D022 Al3Ti(112) with one adsorbed F atom per cell, 110 Å² surface cell by r²SCAN + Boltzmann transport (remark: this method missed its lab check on pure metals) => 1 - p (0 for a specular surface) 0.830, resistivity increase due to surface scattering times film thickness, per surface, for thick films, averaged over the direction of current flow 20.96 μΩ cm nm, surface-scattering contribution to the resistivity–thickness product per surface, thick-film limit, current along [11-1] 24.26 μΩ cm nm, surface-scattering contribution to the resistivity–thickness product per surface, thick-film limit, current along [1-10] 17.65 μΩ cm nm, diffuse surface scattering cross section per defect 15.6 Å², ρt (defective) − ρt (clean), scaled to an areal defect density of 1 nm⁻² 3.93 μΩ cm nm
bulk In2O3 [Ia-3], etch reaction 1/2 In2O3(s) + 3 iPrOH(g) → In(OiPr)3(g) + 1.5 H2O(g) by r²SCAN+rVV10 => ΔE_rxn per atom removed (overall reaction) 2.58 eV
F on O's site in amorphous InGaZnO4, at an O site originally bonded to Ga at 1.83 Å, In at 2.11 Å, In at 2.18 Å, In at 2.27 Å by HSE06 (relaxed in HSE06) (remark: a learned potential made the glass; not checked against measurements; one site in one model) => O-vacancy filling reaction energy vs. ½F2 (q_empty = 0, q_filled = +1, EF at CBM, favorable below zero) -4.31 eV, O-vacancy filling reaction energy vs. ½F2 (q_empty = +2, q_filled = +1, EF at CBM, favorable below zero) -4.98 eV
Cu at the (21-31) twin boundary in hcp Ru, one solute atom per 0.93 nm² by r²SCAN (remark: this method missed its lab check) => segregation energy at the most stable site, relative to a substitutional site in bulk Ru (negative = favorable segregation) -0.70 eV